Calculated properties

## K1 P3 Zn4 [No. 166], Zn-site Hg (4-fold site), sublattice concentration 1/16
PBE0 results
theoretical maximum bandgap in the neighbourhood of the Fermi energy: 1.548 eV
theoretical gap between the highest occupied and lowest unoccupied levels: 1.548 eV

## ordered Ag<sub>3</sub>In<sub>0.25</sub>Al<sub>0.75</sub> [No. 123], neutral missing Ag atom (site 1 of 5), 32-atom supercell, elemental reference states
r²SCAN results
defect formation energy: 0.5 eV

## Ag1 Cu2 P1 S4 [No. 31], P-site Mo, sublattice concentration 1/4
HSE06 results
theoretical maximum bandgap in the neighbourhood of the Fermi energy: 0.800 eV
theoretical gap between the highest occupied and lowest unoccupied levels: 0.800 eV
total spin moment m<sub>s</sub> of the cell: 1 μ_B
highest spin magnetic moment among all atomic sites: 0.655 μ_B

## K2Cd2F2Br3Cl [Pm]
r²SCAN results
remark: doubtful
direction-averaged hole mass m<sub>h</sub> (harmonic mean): 1.098 m0

## Ag1 Bi1 Cu4 [No. 216], Cu-site Pd, sublattice concentration 1/16
MS0 results
remark: doubtful: it includes the strain energy of another functional's geometry
substitution energy: -0.4 eV

## SrRh6As4 [P-6m2], neutral As-on-Rh antisite (12-fold site), 33-atom cell
HSE06 results
density of electronic states g(E) within roughly 0.4 eV on either side of the Fermi level: 0.355 states/eV per atom

## Mg3RhCu2 [P4/mmm]
PBEsol results
remark: without LO-TO splitting
highest Γ-point phonon frequency: 323 cm⁻¹

## Zn2GeSiAs4 [I-4]
MACE-MPA-0+D3(BJ) (machine-learned potential) results
Voigt–Reuss–Hill shear modulus: 29.57 GPa
E<sub>Hill</sub>: 78.38 GPa
second-order elastic constant C<sub>11</sub>: 102.8 GPa
second-order elastic constant C<sub>12</sub>: 63.81 GPa
second-order elastic constant C<sub>13</sub>: 62.80 GPa
second-order elastic constant C<sub>33</sub>: 90.85 GPa

## Al8 Ta1 Ti3 [No. 38], neutral missing Ti atom (site 2 of 3), 36 atoms per supercell
r²SCAN results
average displacement of first-nearest-neighbor atoms away from the defect site: -0.029 Å
displacement d<sub>max</sub> of the most displaced host atom: 0.114 Å

## Hf1 Mn1 Rh1 Ti1 [No. 99], neutral missing Hf atom, 32-atom supercell, elemental reference states
PBEsol results
defect formation energy: 3.7 eV

## MgCo5Ga4 [P4/mmm], (110) surface, 8.1 Å film
r²SCAN results
remark: doubtful
theoretical bandgap: 0.0 eV

## Ru1 Ta5 W4, thin (110)-oriented layer, ~9 Å thick, outermost Ru replaced by Cu
HSE06 results
work function: 4.9 eV